{"formula": "amorphous InGaZnO4 generated with a cooling rate of 270 K/ps", "case": "O atom (bonded to 3 Ga and 1 Zn; to 3 Ga without the defect; 3.06 Å from the defect) at an O vacancy holding two H (charge +2; as one H on metal and a hydroxyl; the missing O was bonded to 3 Zn; nearest metals Zn at 1.8 Å, Zn at 2.2 Å, Zn at 2.5 Å, Zn at 3.2 Å and In at 3.7 Å)", "xc": "DFT (r2SCAN)", "remark": "such values missed their lab check; a learned potential made the glass", "C_Q(¹⁷O) [MHz]": 2.93, "asymmetry parameter η of the electric field gradient tensor": 0.66}